crystal, space group, case, functional, remark, result
Co₇Al, "Fm3̄m, #225", "neutral vacancy on the aluminum sublattice, 32-atom cell", DFT-HSE06, "doubtful: the cells may be in different spin or electronic states, so their differences needn't come from the stated change", mean density of states in a window of roughly ±0.4 eV centred on EF 0.344 states/eV per atom; electron spin polarization in an energy window around EF -32.95 %; total magnetic moment per cell 51.27 μB; maximum local spin moment 2.036 μB
Ba₄Au₅Ge₃, "Cm, #8", "neutral vacancy on the barium sublattice (next to 6 Au, 1 Ba and 6 Ge), 36-atom cell, from the pure elements", PET-OMat-S (machine-learned potential), -, ΔEf 2.4 eV
GaAl₂As₃(100), "Pmn2₁, #31", 4.0 Å film, DFT (LDA), -, calculated Eg (direct) 2.028 eV
Pt₃AgCu₈, "Pmmm, #47", "gold-on-copper substitution (site 4 of 5), 1 in 32", DFT-r2SCAN, -, cell length a 3.668 Å; b-axis length 3.761 Å; lattice constant c 11.40 Å; average nearest-neighbor distance at the 12-coordinate dopant site 2.679 Å; relative change in volume per atom 1.096 %